Within r²SCAN, MoRh6Pd (P-6m2) is found to have a net spin moment of 0.00 μ_B/atom.
Within r²SCAN+U+rVV10, CoWO₃(SeO₄) (P2₁) is found to have a formation energy of -1.36 eV/atom.
Within r²SCAN, Ca₃Ti₃Cu₄ (P6₃/m) is found to have a volume per atom of 21.9 Å3/atom.
GeNbO₄ (Pna2₁) (without spin polarization) was studied in r²SCAN, where its formation energy equals -2.30 eV/atom.